Computed values

We ran DFT-r2SCAN on a (100)-cut slab of Au3SbBi2 (thickness ≈ 14 Å, indexed as {11-20} in the underlying hexagonal cell, Pb substituted for the outermost Bi) and found that its D(E) averaged from about 0.2 eV below to about 0.2 eV above EF is 0.420 states/eV per atom. When a (1 0 0)-oriented surface of ordered PdTeSe0.5S0.5 (space group #4) (12.2 Å slab) is calculated with DFT-r2SCAN, the D(E) averaged from about 0.2 eV below to about 0.2 eV above EF is 0.390 states/eV per atom. We ran DFT-PBEsol on Ni2V4P3 (space group #38) and found that its D(E) averaged from about 0.2 eV below to about 0.2 eV above EF is 0.792 states/eV per atom, its Voigt–Reuss–Hill shear modulus is 108.7 GPa, its Hill Young's modulus EH is 282.3 GPa, its νH is 0.298, its longitudinal sound velocity vl (polycrystalline) is 7.590 km s⁻¹ and its speed of sound (shear waves, polycrystal) is 4.070 km s⁻¹. We ran HISS on a (1 1 0)-oriented surface of Al2IrRu3Ta2 (space group #99) (6.5 Å slab) and found that its D(E) averaged from about 0.2 eV below to about 0.2 eV above EF is 0.394 states/eV per atom. When a (100) film of Au2InSn (about 8 Å thick ({11-20} on the underlying hexagonal axes)) is calculated with rVV10 (remark: doubtful), the D(E) averaged from about 0.2 eV below to about 0.2 eV above EF is 0.466 states/eV per atom. When a (1 0 0)-oriented surface of PtZr2Si2Ge (space group #31) (4.0 Å slab) is calculated with DFT-HSE06, the D(E) averaged from about 0.2 eV below to about 0.2 eV above EF is 0.446 states/eV per atom. When Ga2Ba3 (space group #15) is calculated with DFT-PBEsol, the D(E) averaged from about 0.2 eV below to about 0.2 eV above EF is 0.673 states/eV per atom, the Voigt–Reuss–Hill shear modulus is 8.83 GPa, the Hill Young's modulus EH is 23.48 GPa, the νH is 0.330, the longitudinal sound velocity vl (polycrystalline) is 2.570 km s⁻¹ and the speed of sound (shear waves, polycrystal) is 1.294 km s⁻¹. We ran SG4 on a (10-10)-cut slab of SnTi6Sb2 (slab thickness of about 12 Å, indexed in the ordered cell, Ti atoms nearest the surface replaced with Ta) and found that its D(E) averaged from about 0.2 eV below to about 0.2 eV above EF is 0.906 states/eV per atom.